Sn on La's site in hexagonal La2O3 (P-3m1) (charge 0, spin 1/2, about C3v symmetry, nucleus: La with 7 O at 2.35 to 2.71 Å, 3.63 Å from the atom with the most spin, mean of 3 alike) was studied in DFT-HSE06 (remark: this charge is never the stable one; the isotropic part lacks core polarization), where its isotropic hyperfine constant a<sub>iso</sub> of ¹³⁹La equals 9.88 MHz and its b(¹³⁹La) (A∥ = a<sub>iso</sub> + 2b) equals 0.59 MHz.
Within r2SCAN on HSE06 geometries, a lanthanum–yttrium defect pair (La<sub>Hf</sub>–Y<sub>Zr</sub>) in HZO (HfZrO<sub>4</sub>) (Pc) (polar orthorhombic phase, Hf and Zr in alternate (001) planes, charge -1, spin 1/2, about C1 symmetry, nucleus: La with 8 O at 2.22 to 3.07 Å, part of the defect, 4.71 Å from the atom with the most spin) (remark: this charge is never the stable one; the defect's images may have set the spin's place; the isotropic part lacks core polarization) is found to have an isotropic hyperfine constant a<sub>iso</sub> of ¹³⁹La of 37.5 MHz and a b(¹³⁹La) (A∥ = a<sub>iso</sub> + 2b) of 21.5 MHz.